r2SCAN+rVV10 predicts that a carbon interstitial (Cᵢ) in In₃AlAs₄ (No. 215) (chemically ordered alloy) has a nearest-neighbour distance dNN of C (neighbour: As), charge +2 of 1.89 angstrom, a nearest-neighbour distance dNN of C (neighbour: Al), charge +1 of 1.89 angstrom and a nearest-neighbour distance dNN of C (neighbour: As), charge 0 of 1.85 angstrom.